Simulation summary

Within a mean-field microkinetic model on optB88-vdW//rev-vdW-DF2 (worse than guessing on published processes), ruthenium deposition on Ru(10-15) by thermal ALD cycles of a CpRu(CO)2(CH2CH3) dose, exposure to O2 and a final H2 step (doses: 10 Pa for 2 s then 100 Pa for 10 s then 100 Pa for 10 s, with 5 s purges) (remark: this model missed its lab check; every site acts as a step edge in the model; the precursor already loosens a ligand as it lands; the model has no sink for the precursor's carbon, so any that stays limits growth; no growth of Ru; that may be false, as this functional puts deposition too far uphill) is found to have a net Ru growth per cycle (100 °C) of 0.00 atoms/nm².
Within a mean-field microkinetic model on rev-vdW-DF2 (worse than guessing on published processes), thermal ALD of RuSi on Ru/Si-terminated CsCl-type RuSi(110) from Ru(EtCp)2, then SiHCl3, then H2 (doses: 10 Pa for 2 s then 100 Pa for 10 s then 100 Pa for 10 s, with 5 s purges) (remark: this model missed its lab check; growth from the precursor alone may be false; the model has no sink for the precursor's carbon, so any that stays limits growth; some by-products' volatility is assumed; no growth of RuSi; that may be false, as this functional puts deposition too far uphill) is found to have a net Ru growth per cycle (100 °C) of 0.00 atoms/nm² and a net Si growth per cycle (100 °C) of 0.00 atoms/nm².